Compound, Space group, Functional, Cell volume per atom [Å³/atom]
CaAl3Zn, "I4mm, #107", SevenNet-0 (machine-learned potential), 20.3